According to rev-vdW-DF2, the reaction Ni(CH3CH(CH3)NCHCHNC(CH3)CH3)(iPr-dad)* → Ni(iPr-dad)* + CH3CH(CH3)NCHCHNC(CH3)CH3* on Ni/Si-terminated NiSi(010) (axes b < a < c) (iPr-dad: 1,4-diisopropyl-1,4-diazabutadiene) has a TS Ni···N distance (bond cleavage) of 2.36 Å, a rigid-slab imaginary frequency at the first-order saddle point, given as a positive number of 59 cm⁻¹, a net QTAIM charge on the adsorbate in the transition state of -2.50 e and a zero-point energy contribution to the forward activation barrier of -0.03 eV.